According to HISS, a near-interface Si dangling bond with two Si and one Ge back-bonds at SiO$_2$ on Si-strained Si$_{0.5}$Ge$_{0.5}$(001) (0.8 Å into the Si0.5Ge0.5 from interface 2, total charge 0, reaction: Si-H + HF → Si-F + H2) (remark: one path at one site in one model; not checked against measurements) has a reverse barrier of 1.92 eV. At the RPBE//r²SCAN+rVV10 level, the etch step *ZnF + HF(g) → *ZnF-F + H (on 1 S) (HF splitting its H-F bond; once the site has reacted with 1 HF) on adsorbate-free zinc-blende ZnS(110) surface (surface area of 1.22 nm² per cell) (remark: not checked against measurements; a barrierless path may exist; a higher saddle may lie on the way; the saddle covers only a later part of the step; the saddle covers only part of the step) shows a reverse barrier of 0.24 eV. At the RPBE level, an O vacancy near the interface of nitrided SiO2 on the polar faces of 4H-SiC (0.4 Å into the amorphous SiO2 from interface 1, the Si face, (0001), of 4H-SiC against nitrided SiO2, total charge 0, reaction: Si-Si + NH3 → Si-NH2 + H-Si) (remark: one path at one site in one model; an end point may not be fully relaxed; may include a change elsewhere in the stack; not checked against measurements) shows a reverse barrier of 1.10 eV. According to HSE06, a threefold-coordinated Ge with two Si and one Ge neighbours and an unpaired dangling bond, near SiO$_2$ on relaxed Si$_{0.75}$Ge$_{0.25}$(001) (0.9 Å into the Si0.75Ge0.25 from interface 1, total charge 0, reaction: Ge• + NH3 → Ge-NH2 + H) (remark: one path at one site in one model; the bonds that change differ from those named; the released atom ends up bonded, not free; not checked against measurements) has a reverse barrier of 0.05 eV. According to HSE06-D3(BJ)//r²SCAN+rVV10, the etch step (*Ge)GeCl3 → *GeCl + GeCl2(g) (GeCl2 leaving; once the site has reacted with 2 HCl) on (100) surface of Si$_{0.5}$Ge$_{0.5}$ in the 2×1 reconstruction with one Cl at each end of every dimer (at the Ge that loses its 2.15 Å and 2.49 Å bonds, starting from Cl at 2.15, 2.15, 2.16 Å and Ge at 2.49 Å, 1.22 nm² surface cell) (remark: r2SCAN+rVV10 missed its lab check on barriers; includes the strain of a crowded layer; may include the relief of strain in an etched pit; one random arrangement of the alloy) has a reverse barrier (from the adsorbed products) of 0.93 eV. According to r²SCAN+rVV10, the reaction Zr(NEtMe)4 → Zr(NEtMe)3* + NEtMe* (dissociative adsorption) on Si(100)-p(2×2), bare, with buckled dimers (in-plane supercell area of 1.18 nm²) (remark: this method missed its lab check on barriers; a higher saddle may lie on the way; crowded by its periodic images; the saddle covers only a later part of the step; the saddle covers only part of the step) has a reverse barrier of 0.19 eV. According to HSE06-D3(BJ)//r²SCAN+rVV10, the etch step (*N)2(*NH)Si(NH2) + HCl(g) → (*N)2(*NH)SiCl + NH3(g) (HCl replacing NH2) on Si$_3$N$_4$ (amorphous, surface NH$_2$: 4.3 nm⁻², surface NH: 4.3 nm⁻²) (reaction site: Si, initial bonds to N: 1.71, 1.71, 1.81 and 1.85 Å, bond broken: 1.71 Å, cell area: 1.16 nm²) (remark: r2SCAN+rVV10 missed its lab check on barriers; a higher saddle may lie on the way; its edge-sharing tetrahedra may be unusually reactive; one patch of a glass that a learned potential made; one site of one small amorphous model; the saddle covers only a later part of the step; the saddle covers only part of the step; the surface is metastable, as it has a lower form) has a reverse barrier (from the adsorbed products) of 1.33 eV. According to rev-vdW-DF2//r²SCAN+rVV10, the etch step (*O)SiF3 + CH3F(g) → *OCH3 + SiF4(g) (CH3F breaking the last Si-O back bond; once the site has reacted with 1 HF) on F-terminated α-quartz SiO$_2$(0001) (9.7 F/nm²) (simulation cell of 1.44 nm²) (remark: r2SCAN+rVV10 missed its lab check on barriers; a barrierless path may exist; a higher saddle may lie on the way; other bonds change too; the saddle covers only a later part of the step; the saddle covers only part of the step) has a reverse barrier (from the adsorbed products) of 3.31 eV. According to r²SCAN+rVV10, the etch step *Al + *OH + HF(g) + H2O(g) → *Al-F + H2O(g) + H2O(g) (HF turning OH into H2O, with H2O as the proton's relay) on hydroxylated α-Al2O3(1-102), with 4.1 terminal OH and 4.1 bridging OH per nm² (1.22 nm² cell) (remark: not checked against measurements; a higher saddle may lie on the way; the barrier may be largely the molecule's release from another site; the saddle covers only a later part of the step; the saddle covers only part of the step) has a reverse barrier (from the adsorbed products) of 2.50 eV. According to HISS, a threefold-coordinated Si atom (O_3≡Si•) near the interface of SiO$_2$ on Si(001) (model 3) (3.6 Å into the amorphous SiO2 from interface 2, total charge 0, reaction: Si• + H2O → Si-OH + H) (remark: one path at one site in one model; the bonds that change differ from those named; the products have a lower arrangement; not checked against measurements) has a reverse barrier of 1.04 eV. According to r²SCAN+rVV10, the etch step *InF4 + HCl(g) → *InF4-Cl + H (on 1 F) (HCl splitting its H-Cl bond) on fluorinated bixbyite In2O3(111), with 10.1 F per nm² (1.78 nm² cell) (remark: not checked against measurements; a barrierless path may exist; other bonds change too; the product isn't quite the equation's; the surface has many forms, and lower ones may exist) has a reverse barrier of 0.36 eV. According to HSE06-D3(BJ)//r²SCAN+rVV10 with a ωB97M-V cluster correction, the etch step (*Si)CH3 + *Si-H → *Si-*Si + CH4(g) (CH4 leaving, with a neighbour's H; once the site has reacted with 2 H2) on H-terminated 4H-SiC(000-1) (one H per surface C atom) (simulation cell of 0.98 nm²) (remark: r2SCAN+rVV10 missed its lab check on barriers; may include the relief of strain in an etched pit; on the hexagonally stacked one of this polytype's two terraces; other bonds change too) has a reverse barrier (from the adsorbed products) of 2.52 eV.